Computed values

We ran r2SCAN on TlSb2O6 [P42/mnm] and found that its ΔEf is -1.3 eV/atom. When rock-salt BaO is calculated with r2SCAN, the ΔEf is -2.8 eV/atom. When it is measured, the formation enthalpy is -548 kJ/mol, or -2.84 eV/atom (298.15 K). We ran r2SCAN+U on Rh11VO18 [P3] and found that its ΔEf is -1.1 eV/atom. When aragonite-type NdBO3 is calculated with r2SCAN, the ΔEf is -3.3 eV/atom. When ZrO [Pm-3m] is calculated with r2SCAN, the ΔEf is -2.7 eV/atom. We ran r2SCAN+U on Y5Mo2O12 [C2] and found that its ΔEf is -3.4 eV/atom. We ran r2SCAN on CdZnSb2 [Pca21] and found that its ΔEf is -0.1 eV/atom. We ran r2SCAN on Y2Au6Cd [I4/mmm] and found that its ΔEf is -0.7 eV/atom. When YCAt [C2/m] is calculated with r2SCAN+D4, the ΔEf is -0.9 eV/atom. When Mg10Ti4TaCO9N5 [P3m1] is calculated with r2SCAN, the ΔEf is -2.4 eV/atom. When Al4Si [I4/mmm] is calculated with vdW-DF-cx, the ΔEf is 0.1 eV/atom. We ran r2SCAN on sillimanite (Al2SiO5) [Pnma] and found that its ΔEf is -3.2 eV/atom. Experiment gives it a formation enthalpy of -2586.7 kJ/mol, or -3.3511 eV/atom (sillimanite, 298 K).